Calculated properties

r2SCAN gives Rb3Sc2AlSb3H3 (R3) (remark: without LO-TO splitting) a maximum zone-center phonon frequency (no LO-TO splitting) of 1609 cm-1.
optB86b-vdW gives BaAg2Pb2 (I4/mmm) a N(E) within ~0.2 eV of EF of 0.383 states/eV per atom.
HSE06 predicts that rhombohedral Cd4HgSSe4 (#160) (lattice parameters set to HgZn4SSe4 values) has a theoretical band gap of 1.26 eV.
PBEsol gives tetragonal intermetallic WMo8 (#139) (biaxial ε∥ = +1.2%, (100) plane) a softest optical mode frequency at q = 0 (negative if unstable) of 121.5 cm-1.
rev-vdW-DF2 gives rhombohedral intermetallic Zr2VMo (#166) a N(E) within ~0.4 eV of EF of 1.382 states/eV per atom and a maximum local spin moment of 1.792 Bohr magnetons.
r2SCAN gives rhombohedral LaAlGa2O6 (lanthanum aluminum gallium oxide) (#148) a total (electronic + ionic) dielectric constant of 14.9.
r2SCAN predicts that HP3-SiS2 (biaxial ε∥ = -0.8%, (001) plane) has a softest optical mode frequency at q = 0 (negative if unstable) of 126.3 cm-1, a Tr(κL)/3 at 300 K of 15.01 W m-1 K-1, a phonon thermal conductivity perpendicular to the c-axis at 300 K of 13.38 W m-1 K-1, a κL,c(300 K) of 18.27 W m-1 K-1 and an average lattice thermal conductivity of the isotopically pure crystal at 300 K of 15.29 W m-1 K-1.
PBEsol gives CaCdAl8O14 (C2) (+1.5% uniaxial strain along [010], other dimensions held) a theoretical minimum direct band gap of 3.347 eV.
PBEsol predicts that LaRu (P63/mmc) (remark: doubtful) has a N(E) within ~0.2 eV of EF of 0.547 states/eV per atom.
HISS+SOC gives La4SeS3Cl4 (Pm) an electron effective mass m* of 0.61 m0.
PBEsol gives rhombohedral La2CoSi (lanthanum cobalt silicide) (#160) a softest optical mode frequency at q = 0 (negative if unstable) of 51.02 cm-1.
PBEsol gives tetragonal intermetallic Ti2ZnPb (#123) a θD from elastic constants of 335.6 K.
PET-OMAD-S (machine-learned potential) gives rhombohedral CsInO2 (cesium indium oxide) (#166) a bulk modulus of 91 GPa.
PBEsol predicts that orthorhombic NbTaSiGe (#25) has a softest optical mode frequency at q = 0 (negative if unstable) of 125.1 cm-1, an electron-phonon coupling constant λ of 0.433 and an electron MFP at 300 K of 7.854 nm.
HSE12s predicts that monoclinic MgPb2I6 (magnesium lead iodide) (#12) (-3% [010] uniaxial strain) has a theoretical band gap of 3.06 eV.
HSE06 gives triclinic Ca4ZnHg3As4 (calcium zinc mercury arsenide) (#1) a mean atomic volume of 25.2 Å³ per atom.
PBEsol gives monoclinic intermetallic LaGaZn (#12) an aggregate compressional wave velocity VP of 4.131 km s⁻¹, a speed of sound (shear waves, polycrystal) of 2.473 km s⁻¹ and a θD from elastic constants of 292.4 K.
LDA predicts that monoclinic RuBiSe (ruthenium bismuth selenide) (#14) (remark: doubtful: it includes the strain energy of another functional's geometry) has an E_f of -0.27 eV per atom.
HSE06 predicts that hexagonal KBC (#194) has a theoretical minimum direct band gap of 1.645 eV.
WC predicts that half-Heusler RuZrTe (+2.4% [111] uniaxial strain) has a strain energy Es of 6.063 meV/atom and a σ (uniaxial, tension positive) of 3.772 GPa.
HSE06 predicts that hexagonal intermetallic CdZrAg (#194) has a N(E) within ~0.2 eV of EF of 0.484 states/eV per atom.
PBEsol predicts that rhombohedral Ga3BP4 (#160) has a direction-averaged hole mass mh (harmonic mean) of 0.230 m0, a Hill-averaged shear modulus GH of 60.17 GPa, an isotropic Young's modulus in the Voigt–Reuss–Hill (VRH) scheme of 149.3 GPa, an elastic constant C11 of 174.1 GPa and an elastic constant C12 of 55.10 GPa.
r2SCAN+D3(BJ) predicts that monoclinic K2GaScO4 (potassium gallium scandium oxide) (#10) (remark: without LO-TO splitting) has a maximum zone-center phonon frequency (no LO-TO splitting) of 576 cm-1.
QSGW gives trigonal SiC (#156) (biaxial ε∥ = +1.5%, (11-20) plane) a theoretical minimum direct band gap of 4.154 eV. As measured, unstrained SiC (3C, F-43m) has a smallest direct gap of 6.0 eV (298 K).